Calculations on TiO₂(101) [P4₂/mnm] on a Pd(111) substrate with r²SCAN+rVV10 (remark: carriers leaked into the film; this method missed its lab check) yield an optical dielectric constant of the film along the surface normal of 7.48.
With r²SCAN+rVV10, we obtain for CaF₂(111) on a 1L GaSe substrate (remark: this method missed its lab check) an optical dielectric constant of the film along the surface normal of 2.21.
With r²SCAN+rVV10, we obtain for ferroelectric orthorhombic HfO₂(210) on a TiAl(101) substrate (remark: this method missed its lab check) an optical dielectric constant of the film along the surface normal of 4.70.
With r²SCAN+rVV10, we obtain for MgF₂(110) on a TiAl(001) substrate (remark: this method missed its lab check) an optical dielectric constant of the film along the surface normal of 1.96.